Computed values

Calculations on hexafluoroacetylacetone (enol) adsorbed on non-crystalline HfO2 with 6.7 surface OH groups per square nanometer (surface cell area 1.19 nm², p = 10 Pa) with transition-state theory on rev-vdW-DF2//r2SCAN+rVV10 (remark: not checked against measurements; one patch of a glass that a learned potential made) yield a log10 of the equilibrium fractional coverage of the molecular (non-dissociated) precursor state at 250 °C, ignoring its reactions of -6.4. With transition-state theory on optB88-vdW//r2SCAN+rVV10, we obtain for tetrakis(dimethylamido)titanium adsorbed on a full inhibitor layer of aniline (bound by aniline → C6H6N* + ½ H2; 1.9 per nm²) on pristine Ru(0001) (surface cell area 1.57 nm², p = 10 Pa) (remark: not checked against measurements; with estimated vibrations) a log10 of the equilibrium fractional coverage of the molecular (non-dissociated) precursor state at 250 °C, ignoring its reactions of -5.1. With transition-state theory on rev-vdW-DF2//r2SCAN+rVV10, we obtain for WF6 adsorbed on a full inhibitor layer of bis(dimethylamino)dimethylsilane (bound by SiMe2(NMe2)2 + H* → SiC4H12N* + C2H7N; 1.8 per nm²) on amorphous Al2O3 with 7.2 OH per nm² (1.11 nm² cell, gas at 10 Pa) (remark: not checked against measurements; one patch of a glass that a learned potential made; the slab has a lower form; with estimated vibrations) a log10 of the equilibrium fractional coverage of the molecular (non-dissociated) precursor state at 400 °C, ignoring its reactions of -10.2. Calculations on dichlorobis(cyclopentadienyl)hafnium adsorbed on amorphous WO3 with 4.1 OH/nm² (model of the native oxide on W) (surface cell area 1.46 nm², p = 10 Pa) with transition-state theory on ωB97M-V//r2SCAN+rVV10 (remark: not checked against measurements; one patch of a glass that a learned potential made) yield a log10 of the equilibrium fractional coverage of the molecular (non-dissociated) precursor state at 250 °C, ignoring its reactions of -4.6. With transition-state theory on rev-vdW-DF2//r2SCAN+rVV10, we obtain for tricarbonyl(trimethylenemethane)ruthenium adsorbed on a full inhibitor layer of HCOOH (bound by HCOOH → CHO2* + ½ H2; 5.6 per nm²) on TiN(100) (clean surface) (surface cell area 1.78 nm², p = 10 Pa) (remark: not checked against measurements; with estimated vibrations) a log10 of the equilibrium fractional coverage of the molecular (non-dissociated) precursor state at 250 °C, ignoring its reactions of -10.1. Calculations on tetrakis(tert-butoxo)hafnium adsorbed on a full inhibitor layer of aniline (bound by aniline → C6H6N* + ½ H2; 5.4 per nm²), less one molecule per cell, on pristine Cu(111) (surface cell area 1.48 nm², p = 10 Pa) with transition-state theory on rev-vdW-DF2//r2SCAN+rVV10 (remark: not checked against measurements; with estimated vibrations) yield a log10 of the equilibrium fractional coverage of the molecular (non-dissociated) precursor state at 250 °C, ignoring its reactions of -10.9. Calculations on HfCl4 adsorbed on non-crystalline InGaZnO4 with 6.9 surface OH groups per square nanometer (surface cell area 1.16 nm², p = 10 Pa) with transition-state theory on HSE06-D3(BJ)//r2SCAN+rVV10 (remark: not checked against measurements; includes a rearrangement of the surface; one patch of a glass that a learned potential made; the adsorbed molecule has a nearly broken bond; the slab has a lower form) yield a log10 of the equilibrium fractional coverage of the molecular (non-dissociated) precursor state at 250 °C, ignoring its reactions of 0.0. With transition-state theory on r2SCAN+rVV10, we obtain for MoCl5 adsorbed on a full inhibitor layer of pinacolborane (bound by HBpin + H* → BC6H12O2* + H2; 2.8 per nm²), less one molecule per cell, on non-crystalline SiO2 with 4.1 surface OH groups per square nanometer (surface cell area 1.45 nm², p = 10 Pa) (remark: not checked against measurements; one patch of a glass that a learned potential made; the slab has a lower form; with estimated vibrations) a log10 of the equilibrium fractional coverage of the molecular (non-dissociated) precursor state at 400 °C, ignoring its reactions of -8.0. With transition-state theory on rev-vdW-DF2//r2SCAN+rVV10, we obtain for bis(tert-butylimido)bis(dimethylamido)molybdenum adsorbed on a full inhibitor layer of ethanol (bound by EtOH → C2H5O* + ½ H2; 6.7 per nm²) on pristine W(110) (surface cell area 1.48 nm², p = 10 Pa) (remark: not checked against measurements; with estimated vibrations) a log10 of the equilibrium fractional coverage of the molecular (non-dissociated) precursor state at 250 °C, ignoring its reactions of -9.9. With transition-state theory on optB88-vdW//r2SCAN+rVV10, we obtain for MoO2Cl2 adsorbed on a full inhibitor layer of bis(dimethylamino)dimethylsilane (bound by SiMe2(NMe2)2 + H* → SiC4H12N* + C2H7N; 2.0 per nm²) on β-Si3N4(0001) surface terminated with 6.0 OH nm⁻² and 6.0 NH nm⁻² (surface cell area 1.50 nm², p = 10 Pa) (remark: not checked against measurements; the slab has a lower form; with estimated vibrations) a log10 of the equilibrium fractional coverage of the molecular (non-dissociated) precursor state at 400 °C, ignoring its reactions of -9.5. With transition-state theory on HSE06-D3(BJ)//r2SCAN+rVV10, we obtain for MoO2Cl2 adsorbed on a full inhibitor layer of butylphosphonic acid (bound by BuPO3H2 + OH* → PC4H10O3* + H2O; 3.4 per nm²) on non-crystalline TiO2 with 4.1 surface OH groups per square nanometer (surface cell area 1.46 nm², p = 10 Pa) (remark: not checked against measurements; one patch of a glass that a learned potential made; with estimated vibrations) a log10 of the equilibrium fractional coverage of the molecular (non-dissociated) precursor state at 400 °C, ignoring its reactions of -8.6. Calculations on MoCl5 adsorbed on a full inhibitor layer of aniline (bound by aniline + OH* → C6H6N* + H2O; 2.3 per nm²), less one molecule per cell, on hydroxylated m-ZrO2(-111) surface (4.5 bridging OH/nm²) (surface cell area 1.33 nm², p = 10 Pa) with transition-state theory on HSE06-D3(BJ)//r2SCAN+rVV10 (remark: not checked against measurements; with estimated vibrations) yield a log10 of the equilibrium fractional coverage of the molecular (non-dissociated) precursor state at 400 °C, ignoring its reactions of 0.0. Calculations on MoO2Cl2 adsorbed on a full inhibitor layer of 1,3-dimethylimidazol-2-ylidene (bound by IMe → C5H7N2* + ½ H2; 2.6 per nm²) on pristine Mo(110) (surface cell area 1.54 nm², p = 10 Pa) with transition-state theory on r2SCAN+rVV10 (remark: not checked against measurements; the inhibitors move aside, over an unknown barrier; with estimated vibrations) yield a log10 of the equilibrium fractional coverage of the molecular (non-dissociated) precursor state at 400 °C, ignoring its reactions of -1.4. Calculations on H2O adsorbed on a full inhibitor layer of butanethiol (bound by BuSH + OH* → C4H9S* + H2O; 5.6 per nm²) on Cu2O(100) model of the Cu native oxide, with 5.6 bridging OH sites per nm² (surface cell area 1.43 nm², p = 10 Pa) with transition-state theory on r2SCAN+rVV10 (remark: this method missed its lab check on layers' densities and losses) yield a log10 of the equilibrium fractional coverage of the molecular (non-dissociated) precursor state at 250 °C, ignoring its reactions of -8.0. Calculations on tetrakis(dimethylamido)hafnium adsorbed on a full inhibitor layer of aniline (bound by aniline → aniline*; 1.8 per nm²), less one molecule per cell, on pristine Pt(111) (surface cell area 1.67 nm², p = 10 Pa) with transition-state theory on r2SCAN+rVV10 (remark: not checked against measurements; with estimated vibrations) yield a log10 of the equilibrium fractional coverage of the molecular (non-dissociated) precursor state at 250 °C, ignoring its reactions of 0.0.